Calculated properties

Task: estimate the r2SCAN+rVV10 result for the reaction CCTBA → CO* + C11H10Co2O5* (dissociative adsorption) on clean Al(111) (lateral cell area of 1.10 nm²) (remark: not checked against measurements).
Answer: ΔE_rxn from the separated reactants to the product -0.26 eV and reaction energy relative to the separated reactants, product at the best site found -0.53 eV

Task: estimate the DD-RSH-CAM result for rhenium replacing antimony in alpha-antimony(III) telluride.
Answer: closest rhenium–tellurium distance, charge state +1 2.75 Å, off-center displacement of Re (charge state +1) 0.28 Å, closest rhenium–tellurium distance, charge state 0 2.70 Å and off-center displacement of Re (charge state 0) 0.25 Å

Task: estimate the DD-PBE0 result for F_i in amorphous InGaZnO4 with a low mass density of 5.53 g/cm³ (remark: a learned potential made the glass; not checked against measurements; a lower hop is often missed; one hop doesn't show how mobile it is).
Answer: site-to-site σ of the lowest single-hop barrier, F moving in charge state -1 0.47 eV

Q: What does optB88-vdW//rev-vdW-DF2 give for CHCHC* dissociation into C2H2* and C* on Rh(100) (remark: not checked against measurements)?
A: The surface reaction energy ΔE, each adsorbate in its own cell is -1.09 eV.

Q: What does transition-state theory on r2SCAN+rVV10 give for a single Mg adatom at a triangular-microfacet step edge (B step) on the (111) face of Ir (remark: this method missed its lab check on barriers; the program warned about an electronic state; only a scale, as the barrier is under 3 kT)?
A: The rate constant k(400 °C) per path for terrace hops is 2.7e+11 s⁻¹.

Task: estimate the DFT (r2SCAN) result for an O atom (bonded to 3 Ga; 3.35 Å from the defect) at interstitial H (charge +1; as a hydroxyl; nearest metals Ga at 2.4 Å, Ga at 2.4 Å, Ga at 2.4 Å, Ga at 2.5 Å and Ga at 2.9 Å) in amorphous gallium-zinc oxide (5:1 Ga:Zn) (remark: such values missed their lab check; a learned potential made the glass).
Answer: ¹⁷O NMR quadrupolar coupling parameter C_Q 5.48 MHz and quadrupole asymmetry parameter η 0.55

Q: What does HSE06 ΔSCF on r2SCAN geometries give for Zr on Al's site next to Zr on Al's site in α-Al2O3 (space group R-3c) (charge 0, atom: Zr with 6 O at 2.07 to 2.17 Å and 1 Zr at 2.61 Å, part of the defect) (remark: such values missed their lab check, which had only other elements; the ground state's spin is unsure; less sure, as charge may have moved towards the hole)?
A: The ΔEB(Zr 3d) relative to Zr_Al (q = +1) is -3.53 eV.

Task: estimate the PBEsol ΔSCF on r2SCAN+rVV10 geometries result for a surface S atom (bonded to Ge, and to Hf of the adsorbate; accepting an H bond from S; 0.1 Å below the adsorbate-free surface's top heavy atom) beside the adsorbed product of the step S-H* + Hf(NMe2)4 → S-Hf(NMe2)3* + HNMe2 on Ge(100)(2×1) with 0.5 ML SH and 0.5 ML H paired on each dimer, with SH confined to one side of the row (surface coverage 0.78 nm⁻²) (remark: its lab check passed, but had no case like this; the product may have lower forms).
Answer: S 2p3/2 BE (vs. E_vac of the adsorbate-free surface, one-point calibration to experiment) 166.11 eV

Q: What does ωB97X-D3(BJ) give for the exit-channel complex of the gas-phase MoO2Br2 + Si(NH2)3 → MoOBr2 + Si(O)(NH2)3 reaction (doublet; second reactant: a molecular model of a K centre, which is a threefold Si with an unpaired electron; surface modeled: silicon nitride)?
A: The Mo-O bond length (bond that breaks during the reaction) is 1.94 Å, the Mo–O Mayer BO (bond cleaved in the reaction) is 0.80, the separation of the silicon and oxygen atoms between which the reaction forms a bond is 1.63 Å and the Si–O Mayer BO (bond made in the reaction) is 1.22.

Q: What does B3LYP-D4/C-PCM give for the first intermediate in the aqueous cleavage of the Si-N bond of Si(NH2)(OH)2-NHSiH3 (a cluster model of silicon nitride) by HF with H3PO4 (3 further explicit waters, etchant at 1 mol/L, its parts already together, associative path; at this point: adduct)?
A: The interatomic distance r(Si-N) for the bond to the departing group is 1.719 Å.

Q: What does RPBE//rev-vdW-DF2 give for RuF5 adsorbed on Al/Ru-terminated RuAl(110) (remark: the same calculation in rev-vdW-DF2 missed its lab check on binding energies)?
A: The Gibbs free energy change on adsorption (harmonic) at 200 °C and 10 Pa is -2.41 eV, the Gibbs free energy change on adsorption (harmonic) at 300 °C and 10 Pa is -2.13 eV and the Gibbs free energy change on adsorption (harmonic) at 400 °C and 10 Pa is -1.85 eV.

Task: estimate the r2SCAN+rVV10 result for an O atom (bonded to C, and to 2 Zn of the surface) of intact adsorbed hexafluoroacetylacetone (enol) on hydroxyl-terminated wurtzite ZnO(0001) with bridging OH at a surface density of 5.6 nm⁻² (surface coverage 0.92 nm⁻²) (remark: the slab has an unscreened polarization field; a bond of the surface opens).
Answer: d_O-C 1.32 Å, shortest O–Zn bond length to the surface 2.23 Å, maximum O–Zn bond distance to the substrate 2.24 Å and height above the topmost non-hydrogen atom of the adsorbate-free surface 0.1 Å

Task: estimate the result of a mean-field microkinetic model on r2SCAN+rVV10//rev-vdW-DF2 (worse than guessing on published processes) for thermal ALD of ZrAl3 on Al-terminated D023-ZrAl3(110) from Zr(N(CH3)2)4, then Al(N(CH3)2)3, then H2 (doses: 10 Pa for 2 s then 100 Pa for 10 s then 100 Pa for 10 s, with 5 s purges) (remark: this model missed its lab check; growth from the precursor alone may be false; the model has no sink for the precursor's carbon, so any that stays limits growth; saturation is unsure, as dense layers rebuild the surface; no growth of ZrAl3, with solid ZrC favoured; that may be false, as this functional puts deposition too far uphill).
Answer: net growth per cycle (GPC) of Al at 200 °C 0.018 atoms/nm² and net growth per cycle (GPC) of Zr at 200 °C 0.0088 atoms/nm²

Task: estimate the r2SCAN+rVV10 result for a vacancy of O at the head-to-tail 90° domain wall on (011) in polar orthorhombic (Pca21) Hf0.5Zr0.5O2 (a twin that exchanges b and c, by the operation (a,c,b), cations ordered in planes that alternate along a, charge 0, defect at (0.25, 0.75, 0.75) of the non-polar parent's cell, 3-fold O site, one defect per 75 Å² of wall) (remark: not checked against measurements).
Answer: absolute energy difference between the two domains 0.001 eV

Q: What does rev-vdW-DF2 give for Al(C2H5)3 on the Al/Sc-terminated (111) surface of Al3Sc at an initial Br coverage of 6.9 atoms nm⁻² (lateral cell area: 1.16 nm²) (remark: this method missed its lab check on clean surfaces; it binds differently on the clean surface)?
A: The change in adsorbate binding energy from the clean surface (positive = weakened, negative = strengthened) is 0.82 eV.

Task: estimate the r2SCAN molecular dynamics result for one impact of a neutral 15 eV Ar atom on clean TiN(100) surface (along the surface normal, aimed 0.1 Å off the outermost atom (N), line of flight 0.10 Å from N at the top and 0.10 Å from Ti 2.2 Å down from the top, substrate at 0 K, depths positive below the host's highest atom, negative above) (remark: one trajectory, not a mean).
Answer: lattice kinetic energy of the slab at time 1.3 fs 0.00 eV, lattice kinetic energy of the slab at time 8.9 fs 0.00 eV, lattice kinetic energy of the slab at time 16.7 fs 0.04 eV, lattice kinetic energy of the slab at time 25.2 fs 1.35 eV, lattice kinetic energy of the slab at time 44.6 fs 4.87 eV and lattice kinetic energy of the slab at time 47.2 fs 4.41 eV

Q: What does DD-PBE0 on HSE06 geometries give for cadmium replacing tin in rutile tin dioxide (space group P4_2/mnm) (charge 0, spin 1, about D2h symmetry, nucleus: Sn with 6 O at 2.06 Å, 3.72 Å from the atom with the most spin, mean of 4 alike)?
A: The spin-up minus spin-down electron count in the atom's Voronoi cell is -0.001 electrons.

Task: estimate the r2SCAN-D4//ωB97X-D3(BJ) result for the gas-phase dissociative ionization e⁻ + PMe2(OiPr) → PMe2⁺ + OiPr + 2 e⁻ (remark: not checked against measurements).
Answer: thermochemical threshold at 0 K 11.42 eV

Task: estimate the r2SCAN+rVV10 result for the removal of one surface atom as GaF3(g) on (10-10) surface of GaN, capped with one F per top-layer Ga and one H per top-layer N, after removal of 3.0 N per nm² with 3 F put in place of each (A = 0.99 nm² per surface cell) (remark: not checked against measurements; a rebuilt layer, which a real surface needn't reach; an upper bound).
Answer: removal energy at the easiest site found, with any ligands taken from the surface 2.99 eV

Task: estimate the harmonic transition-state theory on optB88-vdW//rev-vdW-DF2 result for the reaction Ni(dmap)2* → Ni(CH3N(CH3)CHCH(CH3)O)(dmap)* + H* on Ni/Si-terminated NiSi(111) precovered with 2.6 N(CH3)2 per nm² (1.54 nm² cell, dmap: 1-dimethylamino-2-propoxide) (remark: the same calculation in rev-vdW-DF2 missed its lab check on clean surfaces' barriers; the layer rearranges into a higher form than its reference, and a lower one may exist; may be too fast, as any rise to the separated fragments isn't counted).
Answer: lg(k_fwd/s⁻¹) at 200 °C -7.6, lg(k_fwd/s⁻¹) at 300 °C -4.0 and lg(k_fwd/s⁻¹) at 400 °C -1.4

Task: estimate the hybrid DFT (HSE06) result for a missing zinc atom in ZnSe (zinc selenide) (ground-state structure at each charge state q) (remark: a charge isn't stable at this strain; not checked against measurements).
Answer: change in charged-state formation energy at EF = VBM, q = -1, hydrostatic ΔV/V = +1.5% 47 meV, change in defect formation energy at +2% biaxial strain in the (001) plane, most favorable orientation, charge state -1, Fermi level at the VBM -67 meV, formation enthalpy change of the defect in charge state -1 with uniaxial loading along [110] to -1% strain, preferred orientation, Fermi energy at the valence-band edge -81 meV and formation enthalpy change of the defect in charge state -1 with uniaxial loading along [110] to +1% strain, preferred orientation, Fermi energy at the valence-band edge -24 meV

Q: What does HSE06-D3(BJ)//r2SCAN+rVV10 give for the reaction La* + 3 Cl* + NMe3(g) → La vacancy + LaCl3(NMe3)(g) at a top La atom (originally bonded to 8 Cl) on (10-10) surface of LaCl3 (A = 1.96 nm² per surface cell) (remark: not checked against measurements)?
A: The overall reaction energy per removed atom is 3.62 eV.

Q: What does DFT (r2SCAN) give for a Zn atom (neighbours O at 1.96, 1.97, 2.02 and 2.37 Å; H at 1.64 Å; nearest metal In at 2.97 Å; 1.64 Å from the defect) at interstitial H (charge -1; as H on metal; nearest metals Zn at 1.6 Å, In at 1.8 Å, Zn at 2.3 Å, Zn at 3.3 Å and In at 3.4 Å) in amorphous indium-zinc oxide (1:2 In:Zn) (remark: not checked against measurements; a learned potential made the glass; usually not the lowest form at this charge; without the cell's charged background, about 0.2 eV higher per unit of positive charge; with the core hole its sign may differ)?
A: The initial-state ΔBE(Zn 1s) vs. the Zn mean in the defect-free film is 0.22 eV and the initial-state Zn 1s core-level shift (CLS) from the same atom's binding energy in the pristine structure is 0.04 eV.

Task: estimate the r2SCAN ΔSCF on r2SCAN+rVV10 geometries result for an F atom (in F3S; bonded to S) of reacted SF4 (split into F3S (on O and Zr) and F (on Zr)) on pristine monoclinic ZrO2(-111) (surface coverage 0.75 nm⁻²) (remark: not checked against measurements; other products may be lower).
Answer: F 1s core-level shift vs. the mean of the 4 F atoms bonded to S in gas-phase SF4 -1.24 eV, initial-state F 1s core-level shift vs. F bonded to S in gas-phase SF4, averaged over 4 such atoms 0.52 eV and ΔBE_final(F 1s) vs. F bonded to S in gas-phase SF4, averaged over 4 atoms of this kind -1.76 eV